DFT results

Q: What does HISS give for a Si dangling bond (backed by two Si and one Ge, a centre of the Pb family) with Sb in place of the Si near the interface of SiO2 on Si0.75Ge0.25(001) strained to Si (0.9 Å into the Si0.75Ge0.25 from interface 1) (remark: one site in one model; shallow levels aren't counted)?
A: The stable charge state q for E_F anywhere in the Si₀.₇₅Ge₀.₂₅ band gap is 0.00 e.